Simulation summary

Task: estimate the DFT-r2SCAN result for NbMoCN in R3m (fixed NbZrCN cell).
Answer: avg. NN distance r_NN 2.182 angstrom and mean distance between the molybdenum site and the 6 closest atoms 2.311 angstrom

Task: estimate the MACE-MPA-0 (machine-learned potential) result for ordered Ta0.75Nb0.25AsSe in Pm (remark: doubtful: it relaxed to a cell whose proportions differ from the given one's by over 8%).
Answer: wavenumber of the lowest-lying optical phonon at the Brillouin zone centre (negative if imaginary) 56.66 cm⁻¹